With PET-OMat-S (machine-learned potential), we obtain for Ag2CuSn (P3m1) an elastic stiffness coefficient c$_{44}$ of 10.99 GPa, a Hill-averaged Poisson ratio of 0.439, a longitudinal sound speed in the polycrystalline material of 3.152 km s⁻¹, an isotropic aggregate V$_S$ of 1.039 km s⁻¹ and a Debye temperature Θ$_D$ from the average sound velocity of 132.8 K.
Calculations on GeSi7C8 (R3m) (+1.6% biaxial strain in the (0001) plane) with PBE yield a theoretical E$_g$^dir of 2.774 eV.
Calculations on monoclinic indium gallium aluminum nitride In$_4$Ga$_3$AlN$_8$ (Pm, no. 6) with AM05 yield a direction-averaged hole mass m$_h$ (harmonic mean) of 0.250 m_e.
Calculations on trigonal rubidium silver iodide RbAgI$_2$ (P$\bar{3}$m1, no. 164) (at 1 GPa) with PBEsol yield a softest optical mode frequency at q = 0 (negative if unstable) of 56.05 1/cm.
With HSE06@PBE, we obtain for La2YAlO6 (P3m1) a theoretical electronic band gap of 4.07 eV.
Calculations on trigonal Ga$_3$PAs$_2$ (P3m1, no. 156) with PBE+D3 yield an average volume per atom of 22.5 A^3/atom.
With PBEsol, we obtain for cubic dimagnesium stannide a softest optical mode frequency at q = 0 (negative if unstable) of 190.8 1/cm.
With PW91, we obtain for TiVO4 (Pc) (+3% biaxial strain in the (010) plane) a magnetization M of 0.17 μB/atom.